DFT results

When Cd<sub>3</sub>Te<sub>2</sub>Se in Cmc2<sub>1</sub>, orthorhombic is calculated with PBEsol+D3(BJ), the mixing energy relative to CdSe and CdTe in the P63mc structure is 3.556 meV per atom.